Calculated properties

Calculations on aluminium vanadate (AlVO<sub>4</sub>) (C2/m) with HSE12 yield a bulk modulus of 169 GPa.
Calculations on HfZn2 (P6/mmm) with GGA-PBEsol yield a resistivity times mean free path, ρλ (in the basal plane) of 11.36 10⁻¹⁶ Ω m² and a resistivity times mean free path, ρλ (along c) of 8.342 10⁻¹⁶ Ω m².
Calculations on CsCaP (P4/nmm) (-1% biaxial strain in the (001) plane) with r2SCAN meta-GGA yield a volume of 34 Å³ per atom.
Calculations on Zn<sub>2</sub>CdHgS<sub>3</sub>Se (Pm) (+1.2% biaxial strain in the (001) plane) with PET-OMAD-S (machine-learned potential) yield a lowest optical phonon at the zone centre (negative if imaginary) of 28.21 cm⁻¹.